Simulation summary

When CuNbAl2 (P4/mmm) is calculated with LDA, the volume is 14 Å³/atom.

We ran HSE on BeZn3SeTeS2 (Pmm2) and found that its volume is 21 Å³/atom.

We ran GGA-PBEsol on BaSrSn2N4 (I-4) (+0.5% uniaxial deformation along [110]) and found that its volume is 17 Å³/atom.

We ran HSE on Zr4VWN6 (C2/m) (remark: not the ground state) and found that its volume is 11 Å³/atom.